Computed values

Calculations on rhombohedral C2 Co3 Cu3 (R32, no. 155) with MGGAC yield a density of states within about 0.2 eV of the Fermi energy of 0.487 states/eV per atom, a spin polarisation of the electronic states near the Fermi level of -38.89 % and a max. atomic spin moment m_s of 0.909 μ_B.
With PBEsol+SOC, we obtain for tetragonal Al2 Cd1 Mn1 (I4/mmm, no. 139) (remark: not the ground state) a density of states within about 0.2 eV of the Fermi energy of 0.433 states/eV per atom, a max. atomic spin moment m_s of 1.476 μ_B and a largest magnitude of the atomic orbital moment μ_L of 0.028 μ_B.